Calculated properties

Q: What does r2SCAN give for BiAsO4 (space group P4/nbm)?
A: The effective hole mass mh* along the direction of largest mass is 0.80 m_0, the splitting between the top two valence bands at the VBM is 0.75 eV, the smallest splitting between the lowest and next conduction bands near the conduction band minimum is 2.39 eV, the minimum splitting between the top two valence bands near the VBM is 0.64 eV, the energy of the lowest opposite-spin conduction state above the conduction band minimum is 0.00 eV and the energy separation between the VBM and the opposite-spin valence band edge is 0.00 eV.

Q: What does r2SCAN give for monoclinic Ba₂BiTaO₆?
A: The effective hole mass mh* along the direction of largest mass is 0.49 m_0, the hole density-of-states effective mass is 0.84 m_0, the splitting between the top two valence bands at the VBM is 1.69 eV and the minimum splitting between the top two valence bands near the VBM is 1.44 eV.

Q: What does r2SCAN give for FeCr₂Se₄ (space group C2/m)?
A: The effective hole mass mh* along the direction of largest mass is 1.98 m_0, the splitting between the top two valence bands at the VBM is 0.32 eV, the smallest splitting between the lowest and next conduction bands near the conduction band minimum is 0.00 eV and the minimum splitting between the top two valence bands near the VBM is 0.03 eV.

Q: What does r2SCAN give for LiNbO2 (space group P63/mmc)?
A: The effective hole mass mh* along the direction of largest mass is 2.02 m_0, the splitting between the top two valence bands at the VBM is 0.44 eV, the smallest splitting between the lowest and next conduction bands near the conduction band minimum is 0.00 eV and the minimum splitting between the top two valence bands near the VBM is 0.18 eV.